* Ga-1212 (Sr2YCu2GaO7), (411) face, Sr-terminated, with Cu2O4 (out of Cu2O5) and Y2O beneath, from the bulk band edges: HSE06 ionization energy 5.75 eV